Calculated properties

When Ba3SnNb2O9 (space group P4/mmm) is calculated with DFT (r2SCAN), the calculated band gap is 0.0 eV.
We ran GFN1-xTB (tight binding) on ordered InP0.5As0.5 (space group No. 156) and found that its K0 is 60 GPa.
When Ba2YGaS5 (space group Cmc21) (-1.5% biaxial strain in the (010) plane, other dimensions held) is calculated with DFT (PBEsol), the energy relative to the unstrained structure is 4.401 meV/atom and the direction-averaged in-plane stress σip (positive for tension) is -1.841 GPa.
We ran DFT (r2SCAN) on Heusler MgNi2In (space group No. 225) (+1.5% biaxial strain in (001), no Poisson relaxation) and found that its calculated band gap is 0.0 eV.